DFT results

A (11$\bar{2}$0)-oriented surface of Ag1 F6 K1 (R$\bar{3}$m, no. 166) (11.5-Å-thick slab) was studied in mBEEF, where its ionization energy equals 10.36 eV.
An isolated sheet of Ge1 S5 Se5 Sn4 was studied in N12 (remark: doubtful), where its ionization energy equals 6.20 eV.
Within DFT-r2SCAN, a (11$\bar{2}$0)-oriented surface of Cd2 S2 Te1 Zn1 (P3m1, no. 156) (10.4-Å-thick slab) is found to have an ionization energy of 5.44 eV.
The (010) surface of La2WN4 (Fddd) (8.0 Å film) was studied in DFT-HSE06, where its ionization energy equals 4.81 eV.
Within DFT-HSE06, a (010)-oriented surface of Ba2 O4 Si1 (P2$_1$/m, no. 11) (11.4-Å-thick slab) is found to have an ionization energy of 6.18 eV.
Within DFT-HSE06, a (010)-oriented surface of Br3 K1 Tl2 (Immm, no. 71) (16.4-Å-thick slab) is found to have an ionization energy of 5.99 eV.
The (001) surface of HfSn2GeO8 (Immm) (10.0 Å film) was studied in mBEEF, where its ionization energy equals 7.38 eV.
Within DFT-r2SCAN, a (001)-oriented surface of Pb3 Se1 Te2 (Immm, no. 71) (13.4-Å-thick slab) is found to have an ionization energy of 4.76 eV.
Within DFT-r2SCAN, a (100)-oriented surface of Ag1 S2 Y1 (C2, no. 5) (13.3-Å-thick slab) is found to have an ionization energy of 6.26 eV.
Within DFT-PBEsol, a neutral Hf vacancy (V$_{\mathrm{Hf}}$) in a sheet of Hf1 S4 Zr1 (supercell of 24 atoms) is found to have an ionization energy of 6.29 eV.
Within HSEsol, a (110)-oriented surface of Fr2 Se1 (Fm$\bar{3}$m, no. 225) (11.9-Å-thick slab) is found to have an ionization energy of 3.49 eV.
Within vdW-DF-cx, a (11$\bar{2}$0)-oriented surface of Mo1 O2 Sc1 (R$\bar{3}$m, no. 166) (6.0-Å-thick slab) is found to have an ionization energy of 1.84 eV.
Within DFT-HSE06, a (100)-oriented surface of Fe1 O4 S1 (Pmn2$_1$, no. 31) (8.9-Å-thick slab) (remark: not the ground state) is found to have an ionization energy of 7.08 eV.
Within DFT-r2SCAN, a (11$\bar{2}$0)-oriented surface of Al1 N2 W1 (P3m1, no. 156) (4.5-Å-thick slab) is found to have an ionization energy of 3.54 eV.
Within vdW-DF2, a (100)-oriented surface of O3 S1 Zn4 (I$\bar{4}$2m, no. 121) (7.2-Å-thick slab) is found to have an ionization energy of 5.16 eV.
A film with its surfaces parallel to the (010) planes of Bi5 Sb7 (film thickness ca. 13 Å, Miller–Bravais indices {11-20} in the hexagonal parent, P substitution at the outermost Sb positions) was studied in DFT-PBEsol, where its ionization energy equals 4.62 eV.
A (001)-oriented surface of O4 Sb1 Sc1 (P2$_1$/c, no. 14) (5.3-Å-thick slab) was studied in DFT (LDA), where its ionization energy equals 7.00 eV.
Within DFT-PBEsol, the (100) surface of Na2CdGeO4 (I-4) (12.8 Å film) is found to have an ionization energy of 5.93 eV.
Within DFT-HSE06, the (100) surface of NaMg2InSe4 (I-42m) (6.2 Å film) is found to have an ionization energy of 5.99 eV.
The (11-20) surface of CsMgTlCl6 (P312) (9.9 Å film) was studied in HLE16, where its ionization energy equals 8.47 eV.
Within DFT-HSE06, the (001) surface of IrNiO4 (P2/c) (5.0 Å film) is found to have an ionization energy of 6.80 eV.
Within r²SCAN+SOC, a (101)-oriented surface of rutile SnO$_2$ (P4$_2$/mnm, no. 136) (13.3-Å-thick slab) is found to have an ionization energy of 7.46 eV. When SnO2 (P42/mnm) is measured, the ionisation energy is 8.6 eV.
Within DFT-r2SCAN, a (010)-oriented surface of Pb5 S2 Se1 Te2 (C2/m, no. 12) (8.7-Å-thick slab) is found to have an ionization energy of 4.83 eV.
A (010)-oriented surface of Au1 Ga1 S2 (Cc, no. 9) (4.2-Å-thick slab) was studied in HISS, where its ionization energy equals 6.52 eV.
A (010)-oriented surface of Cd1 Hg1 Se2 (Cm, no. 8) (10.8-Å-thick slab) was studied in HISS, where its ionization energy equals 6.25 eV.
The (010) surface of In2MnNiO6 (P21/c) (5.3 Å film) was studied in HSEsol, where its ionization energy equals 7.19 eV.
Within HISS, the (010) surface of YHOSe (P21/m) (5.9 Å film) is found to have an ionization energy of 5.56 eV.
A (100)-oriented surface of Nd1 S6 Y3 (P2$_1$/m, no. 11) (10.3-Å-thick slab) was studied in DFT-HSE06, where its ionization energy equals 5.72 eV.
Within r²SCAN+D3(BJ), an isolated sheet of As1 Ge3 P2 (C2/m, no. 12) (1-layer slab) is found to have an ionization energy of 5.80 eV.
Within PBEsol+D3(BJ), an isolated sheet of Bi2 Br1 Cl1 O2 (P4mm, no. 99) (1-layer slab) is found to have an ionization energy of 7.56 eV.
Within DFT-HSE06, a sheet of SnHfSe3 (P21/m) (2 layers) is found to have an ionization energy of 5.13 eV.
Within DFT-HSE06, substitutional Br on the F site (Br$_{\mathrm{F}}$) in a sheet of Cu1 F3 (1 out of 24) (remark: doubtful) is found to have an ionization energy of 10.15 eV.